First-principles data

Calculations on orthorhombic AuKS (space group Cmcm, #63) with PBEsol (remark: without LO-TO splitting) yield a highest-frequency Γ mode without LO–TO splitting of 330 cm⁻¹. With PBE+U, we obtain for NaCoInF6 (space group P321) a cell volume per atom of 14 Å^3/atom. With PBE, we obtain for hexagonal PdCo (space group P-6m2, #187) a net magnetization of 1.1 μB per atom. Experiment gives PdCo (Fm-3m) a saturation moment per atom of 1.16 μB (extrapolated to 0 K and infinite field, magnetic induction). Calculations on orthorhombic Zr2PbBaO6 (space group Pmm2, #25) (biaxially strained by +1.5% in the (010) plane) with optB88-vdW yield a theoretical electronic band gap of 3.3 eV. With HSE06@PBE, we obtain for In4TeSeS2 (space group P3m1) a theoretical minimum direct energy gap of 0.815 eV. With PBEsol, we obtain for rhombohedral SnCaNCl (space group R3m, #160) a reciprocal of the direction-averaged inverse hole effective mass of 0.803 m0. With r2SCAN, we obtain for a sheet of W3MoS7Te (+1.2% biaxial strain in its plane) a theoretical minimum direct energy gap of 1.598 eV. Calculations on orthorhombic tin monosulfide (space group Pnma, #62) with LDA yield a Debye temperature from elastic constants of 255.6 K. Experiment gives it a Debye temperature of 300 K (orthorhombic layer, calorimetric, three-dimensional Debye fit over narrow temperature range).